DFT results

Within harmonic transition-state theory on r2SCAN+rVV10//rev-vdW-DF2, the dissociation of adsorbed Ir(CH2CHCH2)(CO)3 to adsorbed Ir(CH2CHCH2)(CO)2 and CO on the Ir(111) surface with CH2CHCH2 preadsorbed at a coverage of 3.1 nm⁻² (1.61 nm² surface supercell) (remark: the same calculation in rev-vdW-DF2 missed its lab check on clean surfaces' barriers; may be too fast, as any rise to the separated fragments isn't counted) is found to have a log10 of the reaction probability per collision from the gas (300 °C, if the layer doesn't block it) of 0.0.

A substitutional Al impurity at the Ge site paired with a substitutional F impurity at the O site in α-quartz GeO2 (charge -1, spin 1/2, about C1 symmetry, nucleus: O with 2 Ge at 1.73 to 1.79 Å, 1.79 Å from the atom with the most spin, the lower in isotropic coupling's size of 2 such) was studied in HSE06 (remark: this charge is never the stable one), where its principal ¹⁷O hyperfine value (smallest in size) equals -45.6 MHz, its principal ¹⁷O hyperfine value (middle in size) equals -46.8 MHz, its principal ¹⁷O hyperfine value (largest in size) equals -91.3 MHz and its core-polarization part of the isotropic ¹⁷O hyperfine coupling equals 11.4 MHz.